Simulation summary

trigonal Te (P3121)
functional: DFT-PBE
remark: doubtful
average nearest-neighbor distance ⟨d_NN⟩: 2.915 Å
shortest nearest-neighbor distance: 2.915 Å